Calculated properties

orthorhombic CuHf2Si4 in Cmcm, orthorhombic, (021) face
functional: GGA-PBEsol
surface energy: 2.03 J/m2

Cd2Zn2TeSe3 in C2, (101) surface
functional: r²SCAN
surface energy: 0.35 J/m2

orthorhombic Fe5O14Sr5 in Pmmm, orthorhombic, (012) face
functional: r²SCAN
surface energy: 1.23 J/m2

NiZnSn in F-43m, (111) surface, no spin
functional: r²SCAN
surface energy: 1.07 J/m2

HfNb2C2 in R3m, (01-15) surface
functional: r²SCAN
surface energy: 2.10 J/m2

orthorhombic Ge2Pd3 in Cmcm, orthorhombic, (100) face
functional: RPBE
surface energy: 0.79 J/m2

hexagonal BiDyRh in P-62m, hexagonal, (11-21) face
functional: r²SCAN
surface energy: 0.84 J/m2

Ca23MgHf4O32 in Cmmm, (001) surface
functional: r²SCAN
surface energy: 0.83 J/m2